Compound & Space group & System & Theory & Remark & Calculated VBM–CBM gap [eV] & experiment \\
\hline
ordered LiTa$_{0.5}$Nb$_{0.5}$O$_{3}$ & #146 & - & GW (G0W0 from PBE) & - & 5.03 & - \\
RbFeTe$_{2}$ & #15 & +1.5% biaxial strain in the (100) plane & DFT-PBE & - & 0.30 & - \\
ordered Hg$_{0.5}$Zn$_{0.5}$S & #156 & - & GLLB-SC & - & 1.35 & - \\
Si$_{6}$C$_{5}$Ge & #156 & - & r2SCAN+rVV10 & - & 0.00 & - \\
YbPbTe$_{2}$ & #166 & on the lattice of EuPbTe2 & DFT-PBE & 4f levels left out & 1.38 & - \\
TaMoSe$_{4}$ & #8 & +1% biaxial strain in the (100) plane & optB88-vdW & - & 0.00 & - \\
TaO$_{2}$F & #123 & -1.5% uniaxial strain along [110] & DFT-PBE & - & 1.34 & unstrained TaO2F (Pm-3m): optical gap 4.1 eV (powder, diffuse reflectance) \\
In4N3P & Pmm2 & - & DFT-PBEsol & - & 0.00 & - \\
wurtzite Si$_{0.5}$Ge$_{0.5}$ & #186 & - & hybrid DFT (HSE06) & - & 1.01 & Si0.5Ge0.5 (alloy, amorphous): optical gap 1.43 eV (film, hydrogenated a-Si,Ge:H, about 50 at.% Ge, magnetron sputtered, Tauc plot) \\
CoPtPd & #156 & - & DFT-PBEsol & - & 0.00 & - \\
ordered Mo$_{0.25}$W$_{0.75}$Se$_{2}$ & - & two-dimensional (2D) nanosheet, +3% biaxial strain in its plane & HSE06@PBE & - & 1.60 & - \\
CsAlO$_{2}$ & #227 & +2% biaxial strain in the (001) plane & HSE06@PBE & - & 6.03 & - \\
CuAl$_{3}$ & #221 & - & SCAN & - & 0.00 & - \\
WO3 & P-421m & - & DFT-PBE & - & 1.19 & WO3 (phase not stated): band gap 2.8 eV (orthorhombic) \\
Cu$_{2}$OSe & #5 & - & DFT (LDA) & - & 0.00 & - \\
ThHf2O6 & C2/c & on the lattice of ThTi2O6 & DFT (r2SCAN) & - & 5.13 & - \\
SrPbHf$_{2}$O$_{6}$ & #25 & - & PBE0@PBE & - & 5.46 & - \\
SnZnS$_{2}$ & #123 & - & DFT (r2SCAN) & - & 0.00 & - \\
Cd$_{6}$SSe$_{4}$Te & #156 & - & hybrid DFT (HSE06) & - & 0.84 & - \\
TiMoAl$_{6}$ & #123 & +2% uniaxial strain along [001] & DFT (LDA) & - & 0.00 & - \\
Ta2N & P-3m1 & - & DFT-PBE & - & 0.00 & Ta2N (phase not stated): band gap 0 eV (metallic, no gap) \\
Ba$_{3}$SnS$_{5}$ & #140 & +2% biaxial strain in the (001) plane & HSE06@PBE & - & 2.72 & - \\
Sr$_{2}$PbTi$_{3}$O$_{9}$ & #123 & - & mBJ & - & 2.76 & - \\
ordered YSc$_{0.5}$In$_{0.5}$N$_{2}$ & #160 & - & HSEsol & - & 1.77 & - \\